{"compound": "IGZO", "space_group": "P2/m", "system": "zinc–oxygen divacancy, cations ordered, energetically most favourable configuration at each charge", "method": "DD-r2SCAN", "remark": "the supercell may bias an open shell's anisotropy; not checked against measurements", "lowest eigenvalue of the elastic dipole tensor in charge state +1, with the Fermi level at the VBM (positive for lattice expansion) [eV]": -2.1, "intermediate principal double-force moment of the defect (elastic dipole, positive = expansive), charge +1, Fermi level at the top of the valence band [eV]": 2.0, "maximum principal elastic dipole, charge +1, E_F − E_VBM = 0 (positive for expansion) [eV]": 7.7}
{"compound": "4H-silicon carbide", "system": "O interstitial, lowest-energy configuration for each charge state", "method": "HSE06 hybrid DFT", "remark": "not checked against measurements", "lowest principal value of the force dipole tensor at defect charge q = 0 (positive when it dilates the crystal) [eV]": 3.0, "intermediate eigenvalue of the elastic dipole tensor in charge state 0 (positive for lattice expansion) [eV]": 7.9, "elastic dipole tensor, max. principal value (q = 0, > 0 for expansion) [eV]": 31.6}
{"compound": "bixbyite indium oxide", "space_group": "Ia-3", "system": "substitutional Zr impurity at the In site, lowest-energy configuration for each charge state", "method": "r2SCAN meta-GGA", "remark": "not checked against measurements", "lowest eigenvalue of the elastic dipole tensor in charge state +1, with the Fermi level at the VBM (positive for lattice expansion) [eV]": -1.0, "intermediate principal double-force moment of the defect (elastic dipole, positive = expansive), charge +1, Fermi level at the top of the valence band [eV]": -0.2, "maximum principal elastic dipole, charge +1, E_F − E_VBM = 0 (positive for expansion) [eV]": 0.3}
{"compound": "wurtzite zinc oxide", "system": "He interstitial, at the energy minimum of the migration path", "method": "r2SCAN meta-GGA", "remark": "not checked against measurements", "lowest principal value of the force dipole tensor at defect charge q = 0 (positive when it dilates the crystal) [eV]": 2.0, "intermediate eigenvalue of the elastic dipole tensor in charge state 0 (positive for lattice expansion) [eV]": 3.4, "elastic dipole tensor, max. principal value (q = 0, > 0 for expansion) [eV]": 3.4}
{"compound": "molybdenum", "space_group": "Im-3m", "system": "Sn-vacancy complex, at the energy minimum of the migration path", "method": "DFT (PBEsol)", "remark": "this method missed its lab check", "minimum principal component of the elastic dipole tensor (positive = expansive) [eV]": -7.5, "intermediate principal elastic dipole component (sign convention: positive = expansive) [eV]": -2.4, "P_1 (elastic dipole principal values ordered P_1 ≥ P_2 ≥ P_3, positive for dilatation of the crystal) [eV]": -2.4}
{"compound": "β-Si3N4", "space_group": "P63/m", "system": "Ge on Si's site, in its lowest form at each charge", "method": "r2SCAN meta-GGA", "remark": "not checked against measurements", "lowest eigenvalue of the elastic dipole tensor in charge state -2, with the Fermi level at the VBM (positive for lattice expansion) [eV]": 4.4, "intermediate principal double-force moment of the defect (elastic dipole, positive = expansive), charge -2, Fermi level at the top of the valence band [eV]": 5.5, "maximum principal elastic dipole, charge -2, E_F − E_VBM = 0 (positive for expansion) [eV]": 21.4}
{"compound": "zincblende SiGe", "system": "substitutional P impurity at the Ge site adjacent to a substitutional B impurity at the Ge site, ordered phase of the alloy, minimum-energy defect configuration at each q", "method": "DD-r2SCAN", "remark": "not checked against measurements", "lowest principal value of the force dipole tensor at defect charge q = 0 (positive when it dilates the crystal) [eV]": -14.9, "intermediate eigenvalue of the elastic dipole tensor in charge state 0 (positive for lattice expansion) [eV]": -14.7, "elastic dipole tensor, max. principal value (q = 0, > 0 for expansion) [eV]": -14.3}
{"compound": "hafnium oxide", "space_group": "Pca2_1", "system": "substitutional Zr impurity at the Hf site, lowest-energy configuration for each charge state", "method": "DD-r2SCAN", "remark": "not checked against measurements", "lowest principal value of the force dipole tensor at defect charge q = 0 (positive when it dilates the crystal) [eV]": 0.7, "intermediate eigenvalue of the elastic dipole tensor in charge state 0 (positive for lattice expansion) [eV]": 0.9, "elastic dipole tensor, max. principal value (q = 0, > 0 for expansion) [eV]": 1.2}
{"compound": "2H-aluminum nitride", "system": "substitutional Mn impurity at the Al site, lowest-energy configuration for each charge state", "method": "HSE06 hybrid DFT", "remark": "not checked against measurements", "lowest eigenvalue of the elastic dipole tensor in charge state +1, with the Fermi level at the VBM (positive for lattice expansion) [eV]": -3.9, "intermediate principal double-force moment of the defect (elastic dipole, positive = expansive), charge +1, Fermi level at the top of the valence band [eV]": 2.3, "maximum principal elastic dipole, charge +1, E_F − E_VBM = 0 (positive for expansion) [eV]": 3.8}
{"compound": "zinc-blende GaAs", "space_group": "F-43m", "system": "B on Ga's site next to interstitial H, in its lowest form at each charge", "method": "HSE06 hybrid DFT", "lowest principal value of the force dipole tensor at defect charge q = 0 (positive when it dilates the crystal) [eV]": -7.1, "intermediate eigenvalue of the elastic dipole tensor in charge state 0 (positive for lattice expansion) [eV]": -7.1, "elastic dipole tensor, max. principal value (q = 0, > 0 for expansion) [eV]": 4.9}
{"compound": "hafnon (hafnium silicate)", "system": "oxygen divacancy, lowest-energy configuration for each charge state", "method": "HSE06 hybrid DFT", "remark": "not checked against measurements", "lowest eigenvalue of the elastic dipole tensor in charge state +4, with the Fermi level at the VBM (positive for lattice expansion) [eV]": 1.4, "intermediate principal double-force moment of the defect (elastic dipole, positive = expansive), charge +4, Fermi level at the top of the valence band [eV]": 6.3, "maximum principal elastic dipole, charge +4, E_F − E_VBM = 0 (positive for expansion) [eV]": 15.5}
{"compound": "rutile tin dioxide", "space_group": "P4_2/mnm", "system": "substitutional F impurity at the O site adjacent to a substitutional Al impurity at the Sn site, lowest-energy configuration for each charge state", "method": "HSEsol", "remark": "not checked against measurements", "lowest principal value of the force dipole tensor at defect charge q = 0 (positive when it dilates the crystal) [eV]": -16.0, "intermediate eigenvalue of the elastic dipole tensor in charge state 0 (positive for lattice expansion) [eV]": -13.1, "elastic dipole tensor, max. principal value (q = 0, > 0 for expansion) [eV]": -0.8}
{"compound": "hcp Ru", "space_group": "P63/mmc", "system": "Ga on Ru's site", "method": "DFT (PBEsol)", "remark": "this method missed its lab check", "minimum principal component of the elastic dipole tensor (positive = expansive) [eV]": 0.9, "intermediate principal elastic dipole component (sign convention: positive = expansive) [eV]": 0.9, "P_1 (elastic dipole principal values ordered P_1 ≥ P_2 ≥ P_3, positive for dilatation of the crystal) [eV]": 4.1}
{"compound": "L12 scandium trialuminide", "space_group": "Pm-3m", "system": "substitutional Zn impurity at the Al site", "method": "DFT (PBEsol)", "remark": "not checked against measurements", "minimum principal component of the elastic dipole tensor (positive = expansive) [eV]": -1.3, "intermediate principal elastic dipole component (sign convention: positive = expansive) [eV]": -0.7, "P_1 (elastic dipole principal values ordered P_1 ≥ P_2 ≥ P_3, positive for dilatation of the crystal) [eV]": -0.7}
{"compound": "wurtzite GaN", "space_group": "P63mc", "system": "As on N's site next to a vacancy of N, in the lowest form on its migration path", "method": "r2SCAN meta-GGA", "remark": "a rival form or path lies close; not checked against measurements", "lowest eigenvalue of the elastic dipole tensor in charge state +1, with the Fermi level at the VBM (positive for lattice expansion) [eV]": 15.4, "intermediate principal double-force moment of the defect (elastic dipole, positive = expansive), charge +1, Fermi level at the top of the valence band [eV]": 21.0, "maximum principal elastic dipole, charge +1, E_F − E_VBM = 0 (positive for expansion) [eV]": 22.2}
{"compound": "rhodium", "space_group": "Fm-3m", "system": "Sn-vacancy complex, at the energy minimum of the migration path", "method": "DFT (PBEsol)", "remark": "this method missed its lab check", "minimum principal component of the elastic dipole tensor (positive = expansive) [eV]": -1.0, "intermediate principal elastic dipole component (sign convention: positive = expansive) [eV]": 1.6, "P_1 (elastic dipole principal values ordered P_1 ≥ P_2 ≥ P_3, positive for dilatation of the crystal) [eV]": 2.4}